compound & system & theory & remark & result \\
\hline
unpassivated (110) face of rutile-structured GeO2 & ordered monolayer of the amine C4H11N (R-NH2 → RNH2*, R = butyl), 4.2 molecules per nm², 3 per cell & BEEF-vdW on rev-vdW-DF2 geometries & this kind of calculation missed its lab check; sensitive to the slab's thickness; such changes were mostly too negative; not every molecule is bonded to the surface & change in work function after coating, taken as the vacuum-level step with band bending neglected -2.88 eV \\
bare hexagonal La2O3(0001) & ordered monolayer of the thiol C4H10S (R-SH → RS* + H*, R = butyl, H* on a surface anion), 2.99 molecules per nm², 2 per cell & rev-vdW-DF2 & this kind of calculation missed its lab check; such changes were mostly too negative; includes a rearrangement of the surface & change in work function after coating, taken as the vacuum-level step with band bending neglected -0.42 eV \\
adsorbate-free Al(111) surface & ordered monolayer of C6H6O (R-OH → RO* + ½ H2, R = phenyl), 3.63 molecules per nm², 1 per cell & r2SCAN+rVV10 on rev-vdW-DF2 geometries & this kind of calculation missed its lab check; such changes were mostly too negative; a thicker slab binds a little more weakly & ΔΦ 0.46 eV \\
adsorbate-free Ta(110) surface & ordered monolayer of the phosphonic acid C6H6F9O3P (R-PO(OH)2 → RPO3H* + ½ H2, R = 1H,1H,2H,2H-perfluorohexyl), 2.61 molecules per nm², 1 per cell & BEEF-vdW on rev-vdW-DF2 geometries & this kind of calculation missed its lab check; such changes were mostly too negative & ΔΦ -0.86 eV \\
clean RuAl(110) surface & ordered monolayer of the thiol C4H10S (R-SH → RS* + ½ H2, R = butyl), 3.19 molecules per nm², 2 per cell & r2SCAN+rVV10 on rev-vdW-DF2 geometries & this kind of calculation missed its lab check; r2SCAN+rVV10's magnetism here may be an artefact; such changes were mostly too negative & ΔΦ -1.19 eV \\
clean (001) surface of monoclinic WO3 & ordered monolayer of the thiol C11H25NS (R-SH → RS* + H*, R = 11-aminoundecyl, H* on a surface anion), 3.69 molecules per nm², 2 per cell & rev-vdW-DF2 & this kind of calculation missed its lab check; such changes were mostly too negative; protons moved, so the layer isn't quite the equation's product & change in work function after coating, taken as the vacuum-level step with band bending neglected -2.44 eV \\
clean Ta-terminated θ-TaN(0001) & ordered monolayer of the amine C12H27N (R-NH2 → RNH2*, R = dodecyl), 3.84 molecules per nm², 2 per cell & BEEF-vdW on rev-vdW-DF2 geometries & this kind of calculation missed its lab check; such changes were mostly too negative & ΔΦ -2.52 eV \\
clean NiAl(110) surface & ordered monolayer of the thiol C7H8S (R-SH → RS* + ½ H2, R = benzyl), 3.46 molecules per nm², 2 per cell & optB88-vdW on rev-vdW-DF2 geometries & this kind of calculation missed its lab check; such changes were mostly too negative; noisy by about 0.05 eV & ΔΦ -0.98 eV \\
clean AlN(10-10) surface & ordered monolayer of the sulfonic acid C10H5F17O3S (R-SO3H → RSO3* + H*, R = 1H,1H,2H,2H-perfluorodecyl, H* on a surface anion), 3.24 molecules per nm², 1 per cell & BEEF-vdW on rev-vdW-DF2 geometries & this kind of calculation missed its lab check; such changes were mostly too negative & change in work function after coating, taken as the vacuum-level step with band bending neglected 0.16 eV \\
adsorbate-free Ru(0001) surface & ordered monolayer of the amine C10H6F17N (R-NH2 → RNH2*, R = 1H,1H,2H,2H-perfluorodecyl), 2.65 molecules per nm², 1 per cell & optB88-vdW on rev-vdW-DF2 geometries & this kind of calculation missed its lab check; such changes were mostly too negative; noisy by about 0.05 eV & ΔΦ -1.28 eV \\
clean (101) facet of anatase-phase TiO2 & ordered monolayer of the phosphonic acid C11H23O3P (R-PO(OH)2 → RPO3H* + H*, R = undec-10-enyl, H* on a surface anion), 2.58 molecules per nm², 1 per cell & rev-vdW-DF2 & this kind of calculation missed its lab check; such changes were mostly too negative & change in work function after coating, taken as the vacuum-level step with band bending neglected -1.26 eV \\
adsorbate-free Ir(111) surface & ordered monolayer of the sulfonic acid C8H18O3S (R-SO3H → RSO3* + ½ H2, R = octyl), 3.93 molecules per nm², 1 per cell & BEEF-vdW on rev-vdW-DF2 geometries & this kind of calculation missed its lab check; such changes were mostly too negative & ΔΦ -0.21 eV \\
adsorbate-free Ag(111) surface & ordered monolayer of the carboxylic acid C12H24O3 (R-COOH → RCOO* + ½ H2, R = 11-hydroxyundecyl), 4.63 molecules per nm², 1 per cell & rev-vdW-DF2 & this kind of calculation missed its lab check; such changes were mostly too negative & ΔΦ 0.05 eV \\
clean β-Ga2O3(010) & ordered monolayer of the phosphonic acid C12H27O3P (R-PO(OH)2 → RPO3H* + H*, R = dodecyl, H* on a surface anion), 2.91 molecules per nm², 2 per cell & rev-vdW-DF2 & this kind of calculation missed its lab check; such changes were mostly too negative; protons moved, so the layer isn't quite the equation's product; includes a rearrangement of the surface & change in work function after coating, taken as the vacuum-level step with band bending neglected -0.89 eV \\
adsorbate-free Pd(111) surface & ordered monolayer of the amine C12H27N (R-NH2 → RNH2*, R = dodecyl), 3.81 molecules per nm², 1 per cell & rev-vdW-DF2 & this kind of calculation missed its lab check; r2SCAN+rVV10's magnetism here may be an artefact; such changes were mostly too negative & ΔΦ -2.75 eV \\
H-covered diamond(111) with one H per top C site & ordered monolayer of the alkene C10H20 (C-H* + R-CH=CH2 → C-CH2CH2R*, R = octyl), 5.21 molecules per nm², 2 per cell & r2SCAN+rVV10 on rev-vdW-DF2 geometries & this kind of calculation missed its lab check; such changes were mostly too negative & change in work function after coating, taken as the vacuum-level step with band bending neglected -0.38 eV \\